GGA-PBEsol gives the solute element Mo at the (111)-oriented free surface of Cu in #225 (Mo adsorbed at a terrace fcc site, one atom every 7.6 Å along the step direction, unreconstructed stepped (332) surface with 11.7 Å wide terraces separated by close-packed, {111}-microfaceted B steps) a magnetic moment of Mo of 3.4 μB.